First-principles data

With r2SCAN on r2SCAN+rVV10 geometries, we obtain for a surface O atom (bonded to 2 Hf, and to B of the adsorbate; 0.3 Å below the adsorbate-free surface's top heavy atom) beside intact adsorbed BF3 on aminated m-HfO2(001) with 3.8 bridging NH2/nm² and 3.8 bridging OH/nm² (surface coverage 0.95 nm⁻²) (remark: the surface is metastable, as it has a lower form) a ground-state partial charge on O from Bader analysis of -1.43 e and an atoms-in-molecules (AIM) charge on O with the core vacancy present and its charge counted of -0.85 e.